Calculated properties

crystal; space group; method; average atomic basin volume of beryllium from Bader analysis [Å³]; average atomic basin volume of indium from Bader analysis [Å³]; average atomic basin volume of phosphorus from Bader analysis [Å³]; average atomic basin volume of oxygen from Bader analysis [Å³]
monoclinic Be₂InO₂(PO₄); C2/c; r2SCAN meta-GGA; 1.4; 12.5; 2.8; 15.6